compound & symmetry & system & functional & remark & result \\
\hline
the gas-phase dissociative electron attachment e⁻ + SiH(NEt2) → Si(NEt2)⁻ + H & - & - & ωB97M-V//ωB97X-D3(BJ) & not checked against measurements; a ground state's spin is unsure & thermochemical threshold energy at 0 K 3.20 eV \\
regular Si–Si pair bond in the near-interface region of Si$_{4}$O$_{5}$N$_{2}$ on Si(001) & - & 1.0 Å into the Si from interface 1, total charge 0, reaction: among the atoms of Si-Si + HCl, a step that breaks Si-Si and Cl-H and forms Si-H, Si-Cl and Si-H & r²SCAN & one path at one site in one model; a more direct path may be much lower; only H's modes are counted; not checked against measurements & zero-point correction to the forward barrier (with hydrogen) -0.094 eV; zero-point correction to the forward barrier (with deuterium) -0.066 eV; zero-point correction to the reverse barrier (with hydrogen) -0.077 eV; zero-point correction to the reverse barrier (with deuterium) -0.054 eV; zero-point correction to the reaction energy (with hydrogen) -0.017 eV; zero-point correction to the reaction energy (with deuterium) -0.012 eV \\
gaseous GaMe2F & - & - & PBE0-D3(BJ) & - & Ga-C distance (centre to ligand) 1.941 Å; Ga-F distance (centre to ligand) 1.770 Å; intrinsic atomic orbital charge on the central Ga 1.16 e; Bader charge on the central Ga 1.51 e \\
amorphous In-Ga-Zn-O (In:Ga:Zn = 3:1:2) & - & hydroxyl's O at interstitial H (charge +1) & r2SCAN with half a core hole & such values missed their lab check; a learned potential made the glass; some sites include a lasting rearrangement of the glass & onset of the O K-edge absorption (where the cross-section reaches 0.25 Mb, with 1 eV broadening, calibrated to ZnO's measured peak, mean over 16 sites) 533.49 eV; onset of the O K-edge absorption (where the cross-section reaches 0.25 Mb, with 1 eV broadening, calibrated to ZnO's measured peak, lowest of 16 sites) 532.96 eV; onset of the O K-edge absorption (where the cross-section reaches 0.25 Mb, with 1 eV broadening, calibrated to ZnO's measured peak, highest of 16 sites) 534.53 eV; scatter (1σ) of the onset of the O K-edge absorption (over 16 sites) 0.43 eV; onset of the O K-edge absorption (where the cross-section reaches 0.25 Mb, with 1 eV broadening, calibrated to ZnO's measured peak, mean over the 6 sites where it's bonded to 2 In and 1 Zn) 533.40 eV; onset of the O K-edge absorption (where the cross-section reaches 0.25 Mb, with 1 eV broadening, calibrated to ZnO's measured peak, mean over the 3 sites where it's bonded to 3 In) 533.11 eV \\
O-precovered Ru(0001) (0.25 ML, hcp sites, 2×2) & - & O atom (in C9H9O3Ru; bonded to C) of the adsorbed product of the step Ru(dmbd)(CO)3 → C9H9O3Ru* + H* (Ru(dmbd)(CO)3 dissociates at a C-H bond of one of the diene's methyls; dmbd = 2,3-dimethylbutadiene), at a coverage of 0.99/nm² & r2SCAN on r2SCAN+rVV10 geometries & the product may have lower forms & Bader charge of O (ground state) -1.13 e; Bader charge of O (with the core hole, counting its charge) -0.71 e; adsorbate's gain of Bader electrons with the core hole (which overstates the charge transfer) 0.87 \\
bare Mo(110) & - & reaction MoO2(acac)2 → C10H13MoO6* + H* (by C-H scission; MoO2(acac)2 = bis(acetylacetonato)dioxomolybdenum) at a full inhibitor layer of butanethiol (bound by BuSH → C4H9S* + ½ H2; 5.9 per nm²), less one molecule per cell,, 1.54 nm² cell & optB88-vdW//r2SCAN+rVV10 & not checked against measurements; a product has no bond to the surface, and might desorb & reaction energy (from the separated reactants to the adsorbed products) -0.17 eV \\
otherwise H-terminated Si$_{0.5}$Ge$_{0.5}$(001)-(2×1), coherently strained to Si (−2.0% strain) & - & reaction Cl* + H* → HCl(g) (recombinative desorption) at neighbouring atoms of two dimers in one row (Ge-Cl and Ge-H), in-plane supercell area 2.36 nm² & RPBE//r2SCAN+rVV10 & r2SCAN+rVV10 missed its lab check on barriers; a state with two lone dangling bonds may have a lower, spin-polarized form; no saddle was found; one random arrangement of the alloy & activation barrier 1.96 eV; overall barrier (largest rise from any state to a later one, desorption included) 2.00 eV \\
Os_Mo in free-standing monolayer 2H-MoS$_{2}$ & - & - & rev-vdW-DF2 & such values missed their lab check & transition level above valence band (+2/+1) 0.00 eV; transition level below conduction band (+2/+1) 1.73 eV; transition level relative to the vacuum level (+2/+1) -6.16 eV; transition level above valence band (+1/0) 0.75 eV; transition level below conduction band (+1/0) 0.98 eV; transition level relative to the vacuum level (+1/0) -5.42 eV \\
Ti2AlC & P63/mmc & H trapped at a vacancy of Al & PBEsol on rescaled r2SCAN geometries & not checked against measurements & log10 of the vacancies per host atom needed to trap half of the H (100 °C) -9.1; log10 of the vacancies per host atom needed to trap half of the H (400 °C) -5.1; log10 of the vacancies per host atom needed to trap half of the H (800 °C) -3.3 \\
isolated neutral F–Br atom pair & - & lowest electronic state found, unrestricted calculation & scalar-relativistic r2SCAN & - & expectation value of S² (1 Å apart) 0.00; expectation value of S² (1.1 Å apart) 0.00; expectation value of S² (1.2 Å apart) 0.00; expectation value of S² (1.3 Å apart) 0.00; expectation value of S² (1.4 Å apart) 0.00; expectation value of S² (1.5 Å apart) 0.00 \\
amorphous SiO2 with 4.1 OH per nm² & - & band of the torsion of OH bonded to Si (the lower in wavenumber of 2 such; one mode per cell) at the reacting site after the step O-H* + SiMe3(NMe2) → O-SiMe2(NMe2)* + CH4, 1.5 nm² cell & r2SCAN+rVV10 & not checked against measurements; one small patch, and a learned potential made the glass; noisy force constants; the product may have lower forms & infrared intensity (per cell, field normal to the surface) 0.3 km/mol \\
gas-phase reaction Al(CH2CHCH2)(CH3)2 → Al(CH3) + CH3CH2CHCH2 & - & - & optB88-vdW//PBE0-D3(BJ) & not checked against measurements & reaction enthalpy at 298 K 157.1 kJ/mol \\
CNH$_{2}$(ads) → CNH(ads) + H(ads) on Si-terminated Mo$_{3}$Si(110) & - & - & harmonic transition-state theory on optB88-vdW//rev-vdW-DF2 & the same calculation in rev-vdW-DF2 missed its lab check on barriers & log10 of the forward rate constant in s⁻¹ (200 °C) 3.4; log10 of the forward rate constant in s⁻¹ (300 °C) 5.2; log10 of the forward rate constant in s⁻¹ (400 °C) 6.4; log10 of the backward rate constant in s⁻¹ (300 °C, per site at unit coverages) 5.8 \\
the gas-phase dissociation RuF2(NH2) → RuF(NH2) + F & - & - & ωB97M-V//ωB97X-D3(BJ) & not checked against measurements; a ground state's spin is unsure & bond dissociation energy at 0 K 3.98 eV \\
AlN(10$\bar{1}$0) surface with one OH on every surface Al atom and one H on every surface N atom & - & etch step *Al + *OH + HBr(g) → *Al-Br + H2O(g) (HBr turning OH into H2O), A$_{cell}$ = 0.93 nm² & HSE06-D3(BJ)//r2SCAN+rVV10 & the surface is metastable, as it has a lower form & calculated gap of the thin slab with its surface states (before the step) 5.85 eV; highest occupied level of the slab (before the step, relative to vacuum) -7.55 eV; lowest unoccupied level of the slab (before the step, relative to vacuum) -1.69 eV; calculated gap of the thin slab with its surface states (after the step, with any gaseous product gone) 5.88 eV; highest occupied level of the slab (after the step, with any gaseous product gone, relative to vacuum) -7.90 eV; lowest unoccupied level of the slab (after the step, with any gaseous product gone, relative to vacuum) -2.01 eV \\
a-InGaZnO$_{4}$ at a low density of 5.53 g/cm³ & - & O atom (bonded to 1 In, 1 Ga and 1 Zn at 1.84 to 2.10 Å), pristine, quenched model 3 & r²SCAN & such values missed their lab check; a learned potential made the glass & quadrupole coupling C_Q of ¹⁷O 5.58 MHz; field-gradient asymmetry η 0.48 \\
subsurface interstitial B under the Co/Si-terminated CoSi(100) surface & - & 1.3 B atoms/nm², most stable site up to 2.15 Å deep & RPBE on rescaled rev-vdW-DF2 geometries & the same calculation in rev-vdW-DF2 missed its lab check on pure metals; a host atom moved far off its site; metastable, as a structure with a displaced host atom lies lower; reference state: run without spin, though it may be magnetic & energy relative to B on the surface 0.32 eV \\
wurtzite AlN with In on 16.7% of the cation sites, with the dopants filling whole columns along c & - & stress-free, Al40In8N48 cell & r2SCAN+rVV10 & - & mean Born effective charge of Al (perpendicular to c) 2.56 e; mean Born effective charge of Al (along c) 2.65 e; mean Born effective charge of In (perpendicular to c) 2.64 e; mean Born effective charge of In (along c) 3.10 e; mean Born effective charge of N (perpendicular to c) -2.58 e; mean Born effective charge of N (along c) -2.72 e \\
gaseous GeH2(NMe2)2 & - & name: bis(dimethylamino)germane & binary-encounter-Bethe (BEB) theory on Hartree-Fock orbitals with an ωB97M-V threshold & not checked against measurements & total electron-impact ionization cross section at 70 eV 19.4 Å²; total electron-impact ionization cross section at 100 eV 18.9 Å²; total electron-impact ionization cross section at 200 eV 14.9 Å²; total electron-impact ionization cross section at 500 eV 8.68 Å²; total electron-impact ionization cross section at 1000 eV 5.24 Å² \\
gaseous V(OMe)2 & - & name: dimethoxovanadium & binary-encounter-Bethe (BEB) theory on Hartree-Fock orbitals with an ωB97M-V threshold & not checked against measurements; Hartree-Fock's electronic state may differ from DFT's & total electron-impact ionization cross section at 50 eV 11.1 Å²; total electron-impact ionization cross section at 70 eV 12.1 Å²; total electron-impact ionization cross section at 100 eV 12.2 Å²; total electron-impact ionization cross section at 200 eV 10.2 Å²; total electron-impact ionization cross section at 500 eV 6.29 Å²; total electron-impact ionization cross section at 1000 eV 3.89 Å² \\
SiClI⁺ formation from gas-phase SiClBrI (e⁻ + SiClBrI → SiClI⁺ + Br + 2e⁻) & - & - & B2GP-PLYP-D3(BJ)//ωB97X-D3(BJ) & not checked against measurements & thermochemical threshold energy at 0 K 11.23 eV \\
θ-TaN & P$\bar{6}$m2, hexagonal & vacancy on the N sublattice & GGA-PBEsol & a doubtful electronic state; not checked against measurements & lowest principal value of the elastic dipole (positive if it expands the crystal) -2.0 eV; middle principal value of the elastic dipole (positive if it expands the crystal) -2.0 eV; highest principal value of the elastic dipole (positive if it expands the crystal) 1.7 eV \\
the reaction Si3H8* → SiH3SiHSiH3* + H* on Ni-terminated δ-Ni2Si(100) (axes b < a < c) & - & - & optB88-vdW//rev-vdW-DF2 & the same calculation in rev-vdW-DF2 missed its lab check; an adsorbate has partly split; the barrier may be too low, as DFT didn't follow the whole path; it probably has a faster way to split & activation barrier from the adsorbed reactant 0.48 eV \\
Si$_{3}$N$_{4}$ with an amorphous structure & - & reaction Si-N + H2S → Si-SH + H-N of one molecule with one Si-N bond, single 1.82 Å bond picked for low TS energy, attacked Si 4-fold coordinated by N, leaving N 3-fold coordinated by Si with its other bonds at 90° and 134° to this one & r2SCAN on r2SCAN+rVV10 geometries & the same calculation in r2SCAN+rVV10 missed its lab check on reaction energies; a learned potential made the glass; other bonds change too & reaction energy (from the free gas and the empty glass, negative if favourable) 1.74 eV \\